Simulation summary

- CuPdCa4 (space group C2/c): r2SCAN meta-GGA width of hyperbolic range 0.00 eV, mean interband ε2 from 800 to 2500 nm 36
- Rh6MgSiAs3 (space group P-6m2): r2SCAN meta-GGA electrons per atom (filled shells, Rh 4d) 8.3, band centre from the Fermi level (filled shells, Rh 4d) -2.99 eV, electrons per atom (filled shells, Si 3p) 2.7, band centre from the Fermi level (filled shells, Si 3p) -4.80 eV, electrons per atom (filled shells, As 4s) 1.6, band centre from the Fermi level (filled shells, As 4s) -12.38 eV